First-principles data

| Compound | Space group | Theory | Calculated band-gap energy [eV] |
|---|---|---|---|
| K3Bi2NpS6 | C2/m | HSE | 2.10 |
| CsSnIO6 | P312 | r²SCAN | 3.08 |